[r2SCAN+U] Fe2HfSnO6 in P1, #1: Sn 5p orbital occupancy per atom = 0.9, occupied Sn 5p band center relative to the valence band maximum = -5.82 eV, O 2p orbital occupancy per atom = 5.1, occupied O 2p band center relative to the valence band maximum = -4.14 eV
[r2SCAN+U+rVV10] Tl2MnBr3F in Immm, #71: Br 4p orbital occupancy per atom = 5.4, occupied Br 4p band center relative to the valence band maximum = -2.05 eV, F 2p orbital occupancy per atom = 5.7, occupied F 2p band center relative to the valence band maximum = -4.07 eV
[r2SCAN+rVV10] RbGdTe4 in P4/nbm, #125: Rb 4p orbital occupancy per atom = 6.0, occupied Rb 4p band center relative to the valence band maximum = -11.81 eV, Gd 5d orbital occupancy per atom = 2.0, Gd 4f orbital occupancy per atom = 7.1, occupied Gd 4f band center relative to the valence band maximum = -5.81 eV, Te 5s orbital occupancy per atom = 1.8
[r2SCAN] lanthanum dititanate in C2/m, #12: O 2p orbital occupancy per atom = 4.8, occupied O 2p band center relative to the valence band maximum = -1.51 eV